[DFT-HSE06] MgCd2Sn2Se5 (Cm), neutral Se vacancy (next to 3 Cd and 3 Mg), 30-atom cell: density of states within about 0.4 eV of the Fermi energy = 0.018 states/eV per atom
[HISS] triclinic Cr3OsS4 (P-1): density of states within about 0.4 eV of the Fermi energy = 0.162 states/eV per atom
[DFT-HSE06] W2Ir3Zn (P4/mmm), Ga substituting for Zn, 1 in 4: density of states within about 0.4 eV of the Fermi energy = 0.303 states/eV per atom
[DFT-r2SCAN] monoclinic Hf6N5 (C2/m): density of states within about 0.4 eV of the Fermi energy = 0.336 states/eV per atom
[DFT-r2SCAN] trigonal NbS (P3m1): density of states within about 0.4 eV of the Fermi energy = 0.573 states/eV per atom
[DFT-PBEsol] Y2TiPt3Al4 (P-4m2): density of states within about 0.4 eV of the Fermi energy = 0.691 states/eV per atom
[optB86b-vdW] trigonal HfTi15Zn8N8 (P3m1): density of states within about 0.4 eV of the Fermi energy = 0.555 states/eV per atom
[DFT-HSE06] tetragonal CaMg2Cu2 (I4/mmm): density of states within about 0.4 eV of the Fermi energy = 0.385 states/eV per atom
[DFT-PBEsol] orthorhombic Mg7Pt2Au2 (Imm2), Li replacing Mg (Li_Mg) (next to 1 Au, 8 Mg and 3 Pt), 4.76% Li-doped: density of states within about 0.4 eV of the Fermi energy = 0.328 states/eV per atom
[DFT-HSE06] TaVN (P3m1), neutral N vacancy, 27-atom cell: density of states within about 0.4 eV of the Fermi energy = 0.438 states/eV per atom
[DFT-PBEsol] tetragonal Co2AgZn9 (P4/mmm): density of states within about 0.4 eV of the Fermi energy = 0.458 states/eV per atom
[DFT-PBEsol] tetragonal Ca2Rh3AlSi4 (P-4m2), neutral interstitial Ca (Ca_i), supercell size: 30 atoms: density of states within about 0.4 eV of the Fermi energy = 0.435 states/eV per atom
[DFT-PBEsol] tetragonal MnFe4Pt4Ni (P4mm), Au replacing Pt (Au_Pt) (site 3 of 4), 6.25% Au-doped (remark: not the ground state): density of states within about 0.4 eV of the Fermi energy = 0.827 states/eV per atom, electron spin polarization in an energy window around E_F = -32.53 %, net spin magnetic moment per cell = 68.89 μ_B, max. atomic spin moment m_s = 3.461 μ_B
[rVV10] hexagonal Nb2SSe3 (P-6m2), neutral S on the Se site (S_Se) (site 3 of 3), supercell size: 36 atoms: density of states within about 0.4 eV of the Fermi energy = 0.753 states/eV per atom
[vdW-DF-C09] YCu4AlGa (I-4m2): density of states within about 0.4 eV of the Fermi energy = 0.345 states/eV per atom
[DFT-PBEsol] rhombohedral SnGe8Si (R3m), In replacing Ge (In_Ge) (site 4 of 8), 1/24 substitution (remark: doubtful: it relaxed to a cell whose proportions differ from the given one's by over 8%): density of states within about 0.4 eV of the Fermi energy = 0.127 states/eV per atom
[DFT-r2SCAN] triclinic Mg19Sn2In3 (P1), intermediate pair configuration: density of states within about 0.4 eV of the Fermi energy = 0.407 states/eV per atom
[mBEEF] rhombohedral Ti3CrN4 (R-3m): density of states within about 0.4 eV of the Fermi energy = 0.338 states/eV per atom, electron spin polarization in an energy window around E_F = -18.21 %, max. atomic spin moment m_s = 2.536 μ_B
[DFT-r2SCAN] monoclinic Ru5Ni2Pt (Cm): density of states within about 0.4 eV of the Fermi energy = 1.224 states/eV per atom, mixing enthalpy with respect to C2/m Ru5Pt3 and C2/m Ru5Ni3 = 3.701 meV atom⁻¹
[MS0] tetragonal CoPtNi2 (I4/mmm), Fe replacing Co (Fe_Co), 1/8 substitution: density of states within about 0.4 eV of the Fermi energy = 0.725 states/eV per atom, electron spin polarization in an energy window around E_F = -56.47 %, net spin magnetic moment per cell = 33.77 μ_B, max. atomic spin moment m_s = 3.169 μ_B
[DFT (LDA)] cubic V6IrNi (Pm-3), Ru replacing Ir (Ru_Ir), 1/4 substitution: density of states within about 0.4 eV of the Fermi energy = 1.028 states/eV per atom
[DFT-r2SCAN] VCr2AlB4 (Pmmm), Fe substituting for Cr, 1 in 8: density of states within about 0.4 eV of the Fermi energy = 0.365 states/eV per atom
[DFT-PBEsol] rhombohedral AgNi3PdSn (R3m): density of states within about 0.4 eV of the Fermi energy = 1.096 states/eV per atom
[SCAN+rVV10] monoclinic UCo3 (C2/m): density of states within about 0.4 eV of the Fermi energy = 1.453 states/eV per atom